[HSE06] monoclinic HfO2, (In(Hf) + La(Hf)) complex (remark: the host may rearrange around In_Hf–La_Hf(0)): (0/-2) transition level above the valence band = 1.32 eV, (0/-2) transition level below the conduction band = 4.37 eV
[r2SCAN with HSE06 band edges] rhombohedral ZnPdF₆ (space group #148), Tb substitutional on Pd, at the defect's most favorable μ limit (remark: further charges may be stable): formation energy E_f of the defect with charge 0 for a Fermi level at the top of the valence band = 3.04 eV, formation energy E_f of the defect with charge -1 for a Fermi level at the top of the valence band = 4.17 eV
[r2SCAN+rVV10] LiUBr4 (space group C2/m): energy per unit area required to peel a layer from the bulk = 10.6 meV/Å^2, layer exfoliation energy (ΔE_exf) = 52 meV per atom, exfoliation energy relative to a lower-energy bulk stacking = 11.2 meV/Å^2, single-layer ionisation potential = 4.81 eV
[r2SCAN] monoclinic LaAl3O6(10-1) (space group C2/c), Al-terminated, with 2 O beneath: energy of filled surface states above the top of the valence band = 0.23 eV, mean in-plane tensile surface stress = 1.7 N/m